Computed values

We ran DFT (r2SCAN) on MgZn₂Ga₃ [R3̄m] and found that its absorption cross section per unit volume of a small sphere in water from 400 to 700 nm is 5.4 μm²/μm³ and its absorption cross section per unit volume of a small sphere in water from 700 to 1350 nm is 1.4 μm²/μm³.
We ran DFT (r2SCAN) on SmAg₂In [Fm3̄m] and found that its absorption cross section per unit volume of a small sphere in water from 400 to 700 nm is 18 μm²/μm³ and its absorption cross section per unit volume of a small sphere in water from 700 to 1350 nm is 6.5 μm²/μm³.
When SrLaIn₂ [P2₁/m] is calculated with DFT (r2SCAN), the absorption cross section per unit volume of a small sphere in water from 400 to 700 nm is 23 μm²/μm³ and the absorption cross section per unit volume of a small sphere in water from 700 to 1350 nm is 6.5 μm²/μm³.
We ran DFT (r2SCAN) on Sc₂GaTe [Cmcm] and found that its absorption cross section per unit volume of a small sphere in water from 400 to 700 nm is 17 μm²/μm³ and its absorption cross section per unit volume of a small sphere in water from 700 to 1350 nm is 7.8 μm²/μm³.
We ran DFT (r2SCAN) on Ca₃In₈ [C2/m] and found that its absorption cross section per unit volume of a small sphere in water from 400 to 700 nm is 15 μm²/μm³ and its absorption cross section per unit volume of a small sphere in water from 700 to 1350 nm is 3.6 μm²/μm³.
We ran r²SCAN+rVV10 on Au₃HfTe₄ [P4̄3m] and found that its absorption cross section per unit volume of a small sphere in water from 400 to 700 nm is 8.2 μm²/μm³ and its absorption cross section per unit volume of a small sphere in water from 700 to 1350 nm is 7.4 μm²/μm³.
We ran DFT (r2SCAN) on LaMgAuAl₂ [Imm2] and found that its absorption cross section per unit volume of a small sphere in water from 400 to 700 nm is 17 μm²/μm³ and its absorption cross section per unit volume of a small sphere in water from 700 to 1350 nm is 5.2 μm²/μm³.
When YPtP [P6̄m2] is calculated with DFT (r2SCAN), the absorption cross section per unit volume of a small sphere in water from 400 to 700 nm is 17 μm²/μm³ and the absorption cross section per unit volume of a small sphere in water from 700 to 1350 nm is 8.4 μm²/μm³.
We ran DFT (r2SCAN) on Ba2RhPd3Sb4 [P-4m2] and found that its absorption cross section per unit volume of a small sphere in water from 400 to 700 nm is 26 μm²/μm³ and its absorption cross section per unit volume of a small sphere in water from 700 to 1350 nm is 7.7 μm²/μm³.
When CrMn₂InN [P4/mmm] is calculated with DFT (r2SCAN), the absorption cross section per unit volume of a small sphere in water from 400 to 700 nm is 16 μm²/μm³ and the absorption cross section per unit volume of a small sphere in water from 700 to 1350 nm is 4.6 μm²/μm³.
When PdAu₃Zn₂ [C2/m] is calculated with DFT (r2SCAN), the absorption cross section per unit volume of a small sphere in water from 400 to 700 nm is 26 μm²/μm³ and the absorption cross section per unit volume of a small sphere in water from 700 to 1350 nm is 3.0 μm²/μm³.
When ScNi₂Zn [Fm3̄m] is calculated with DFT (r2SCAN), the absorption cross section per unit volume of a small sphere in water from 400 to 700 nm is 22 μm²/μm³ and the absorption cross section per unit volume of a small sphere in water from 700 to 1350 nm is 6.4 μm²/μm³.